First-principles data

r2SCAN+rVV10 predicts that a full inhibitor layer of benzoic acid (bound by PhCOOH → C7H5O2* + ½ H2) on bare W(110) surface (1.48 nm² cell, 2.0 molecules per nm²) has an average O-W bond length to the surface of 2.04 Å, an average C-W bond length to the surface of 2.44 Å, a mean Bader charge summed over the atoms of a molecule's largest adsorbed fragment of -2.21 e and an inhibitor-induced change in the dipole moment of the cell, relative to the uninhibited surface, positive if its positive end points away from the surface of 0.66 e Å.
r2SCAN+rVV10 predicts that a full inhibitor layer of acetylacetone (enol) (bound by Hacac → C5H7O2* + H*) on amorphous WO3 surface bearing 4.1 OH groups per square nanometer, a model of the native oxide on W metal (1.46 nm² cell, 0.7 molecules per nm²) (remark: one more molecule would fit; one patch of a glass that a learned potential made; this layer may not form) has an average O-W bond length to the surface of 2.03 Å, a mean Bader charge summed over the atoms of a molecule's largest adsorbed fragment of -0.47 e and an inhibitor-induced change in the dipole moment of the cell, relative to the uninhibited surface, positive if its positive end points away from the surface of 0.71 e Å.